First-principles data

V6Fe7 (R-3m), (10-11) surface, 11.8 Å film | r2SCAN (remark: doubtful) | mean nearest-neighbor separation: 2.416 angstrom | vertical distance between the film's topmost and bottommost nuclei: 11.56 angstrom | shortest interatomic distance d_min: 2.315 angstrom
Sr3As2 (Immm), (010) surface plane, thickness t = 11.9 Å | r2SCAN | mean nearest-neighbor separation: 3.059 angstrom | vertical distance between the film's topmost and bottommost nuclei: 9.438 angstrom | shortest interatomic distance d_min: 2.966 angstrom
AgAl7 (R-3m), (11-20) surface plane, thickness t = 7.2 Å | r2SCAN | mean nearest-neighbor separation: 2.748 angstrom | vertical distance between the film's topmost and bottommost nuclei: 5.843 angstrom | shortest interatomic distance d_min: 2.715 angstrom
Ti2NbMo3 (Amm2), (010) surface plane, thickness t = 8.7 Å | r2SCAN | mean nearest-neighbor separation: 2.625 angstrom | vertical distance between the film's topmost and bottommost nuclei: 6.577 angstrom | shortest interatomic distance d_min: 2.546 angstrom
SrRh2 (P63/mmc), (10-10) surface, 9.3 Å film | r2SCAN | mean nearest-neighbor separation: 2.788 angstrom | vertical distance between the film's topmost and bottommost nuclei: 8.284 angstrom | shortest interatomic distance d_min: 2.604 angstrom
Pt3S4Te2 (C2/m), (010) surface plane, thickness t = 11.3 Å | PBEsol | mean nearest-neighbor separation: 2.387 angstrom | vertical distance between the film's topmost and bottommost nuclei: 9.012 angstrom | shortest interatomic distance d_min: 2.279 angstrom
GdTlSe2 (R-3m), (11-20) surface, 4.1 Å film | PBEsol | mean nearest-neighbor separation: 2.808 angstrom | vertical distance between the film's topmost and bottommost nuclei: 2.129 angstrom | shortest interatomic distance d_min: 2.716 angstrom
BaAg (Pnma), (010) surface plane, thickness t = 9.7 Å | r2SCAN | mean nearest-neighbor separation: 3.114 angstrom | vertical distance between the film's topmost and bottommost nuclei: 7.598 angstrom | shortest interatomic distance d_min: 2.811 angstrom
SmNi2B2C (I4/mmm), (100) surface, 7.2 Å film | PBEsol | mean nearest-neighbor separation: 1.832 angstrom | vertical distance between the film's topmost and bottommost nuclei: 5.591 angstrom | shortest interatomic distance d_min: 1.453 angstrom
Sc2SeS (R3m), (11-20) surface plane, thickness t = 5.5 Å | r2SCAN | mean nearest-neighbor separation: 2.526 angstrom | vertical distance between the film's topmost and bottommost nuclei: 4.047 angstrom | shortest interatomic distance d_min: 2.440 angstrom
Fe3C-type Pt3Si, (001) surface plane, thickness t = 8.3 Å | r2SCAN | mean nearest-neighbor separation: 2.342 angstrom | vertical distance between the film's topmost and bottommost nuclei: 7.177 angstrom | shortest interatomic distance d_min: 2.260 angstrom
La3In2 (Immm), (010) surface plane, thickness t = 3.7 Å | r2SCAN | mean nearest-neighbor separation: 3.126 angstrom | vertical distance between the film's topmost and bottommost nuclei: 2.950 angstrom | shortest interatomic distance d_min: 2.950 angstrom